DFT results

At the r2SCAN+SOC level, orthorhombic Zr₄V₈W₄C₇N in Fmm2 (remark: doubtful: it includes the strain energy of another functional's geometry) shows a mixing energy relative to ZrV₂WN₂ and ZrV₂WC₂ in the Pmma structure of 9.266 meV atom⁻¹.